* YFe$_{2}$O$_{4}$ [P$\bar{1}$, no. 2]: r2SCAN+U effective hole mass along a direction tilted 14° from the normal to the b–c plane 12 m_e
* C$_{16}$H$_{18}$ClN$_{3}$O$_{2}$ [P$\bar{1}$, no. 2]: r2SCAN+rVV10 effective mass of holes at 4° to the a-axis 3.8 m_e
* Ca$_{3}$PdAs$_{2}$ [Pnma, no. 62]: DFT-r2SCAN effective hole mass parallel to b 0.18 m_e, hole eff. mass (a direction) 2.7 m_e, c-axis hole mass m$_{h}$,c 11 m_e
* CsRbBi [R3m, no. 160]: r2SCAN+rVV10 in-plane (ab) hole effective mass 6.1 m_e, c-axis hole mass m$_{h}$,c 1.3 m_e
* CaU$_{2}$O$_{6}$ [Immm, no. 71]: r2SCAN+U hole eff. mass (a direction) 3.6 m_e, effective hole mass parallel to b 32 m_e, c-axis hole mass m$_{h}$,c 42 m_e
* C14H18Cl2N2Pt [P21/c]: r2SCAN+rVV10 effective hole mass parallel to b 2.0 m_e
* CeTeCl [P4/nmm, no. 129]: r2SCAN+rVV10 in-plane (ab) hole effective mass 3.0 m_e
* CrHfVO$_{6}$ [P4$_{2}$nm, no. 102]: r2SCAN+U in-plane (ab) hole effective mass 2.2 m_e, c-axis hole mass m$_{h}$,c 8.1 m_e
* rhombohedral aluminium carbide: DFT-r2SCAN in-plane (ab) hole effective mass 1.4 m_e, c-axis hole mass m$_{h}$,c 6.3 m_e
* Ca3GaN3 [Cmcm]: DFT-r2SCAN effective hole mass parallel to b 0.32 m_e, c-axis hole mass m$_{h}$,c 1.2 m_e, hole eff. mass (a direction) 8.0 m_e
* RbP5 [Pmc21]: r2SCAN+rVV10 hole eff. mass (a direction) 2.1 m_e, c-axis hole mass m$_{h}$,c 2.4 m_e, effective hole mass parallel to b 15 m_e
* CsSbO(OH)$_{4}$ [P$\bar{1}$, no. 2]: DFT-r2SCAN effective hole mass along a direction tilted 11° from the normal to the a–b plane 15 m_e, hole effective mass along a direction 18° from [110] 25 m_e, effective mass of holes at 18° to the a-axis 42 m_e